At the HSE06 on r2SCAN geometries level, an O atom (neighbours Ga at 1.82 Å (which has 4 O), Ga at 1.84 Å (3 O), Ga at 1.88 Å (5 O); 2.59 Å from the defect) at an O vacancy holding two H (charge 0; as two H on metals; the missing O was bonded to 3 Ga; nearest metals Ga at 1.7 Å, Ga at 1.9 Å, Ga at 2.3 Å, Ga at 3.3 Å and Ga at 3.4 Å) in a-GaZnO (Ga:Zn = 5:1) (remark: such values missed their lab check; a learned potential made the glass) shows a nuclear quadrupole coupling constant C_Q of ¹⁷O of 5.23 MHz and a quadrupolar asymmetry parameter η_Q of 0.81. At the LAK on r2SCAN geometries level, an O atom (bonded to 4 In at 2.19 to 2.34 Å) in a-InZnO (In:Zn = 2:1) (quenched sample no. 6, free of defects) (remark: such values missed their lab check; a learned potential made the glass) shows a nuclear quadrupole coupling constant C_Q of ¹⁷O of 2.63 MHz.